a-SiO2 with an OH site density of 4.1 sites/nm², reaction O-[C4H12NSi]* + Hf(NEtMe)4 → O-Hf(NEtMe)3* + [C4H12NSi]NEtMe (Hf(NEtMe)4 = tetrakis(ethylmethylamido)hafnium) at a full inhibitor layer of bis(dimethylamino)dimethylsilane (bound by SiMe2(NMe2)2 + H* → SiC4H12N* + C2H7N; 2.1 per nm²), less one molecule per cell,, 1.45 nm² cell, gas at 10 Pa by transition-state theory on rev-vdW-DF2//r2SCAN+rVV10 (remark: not checked against measurements; one patch of a glass that a learned potential made; the reference layer relaxed to a lower form; the slab has a lower form; with estimated vibrations) -> log k (base 10, k in s⁻¹) for the surface reaction from the adsorbed state at 250 °C -7.6